Compound, Space group, Theory, Result
cubic PtTiSi, F-43m, HSEsol, magnetic moment per atom 0.00 μ_B/atom
hexagonal SnPtMg, P63mc, r2SCAN, crystal density 9.35 g cm⁻³; energy relative to the most stable decomposition products 142 meV/atom; cohesive energy (E_coh) 4.14 eV atom⁻¹; DOS at E_F 0.34 per eV per atom